First-principles data

Formula, Method, Sn-Cl distance (reacting bond in the first reactant) [Å], Sn-Cl Mayer bond order (reacting bond in the first reactant), Hirshfeld charge on the Sn in the first reactant [e], Si-I distance (reacting bond in the second reactant) [Å], Si-I Mayer bond order (reacting bond in the second reactant), Hirshfeld charge on the Si in the second reactant [e]
metathesis reaction SnCl2 + SiH2I2 → SnClI + SiH2ClI in the gas phase, ωB97X-D3(BJ), 2.35, 1.01, 0.49, 2.41, 1.18, 0.24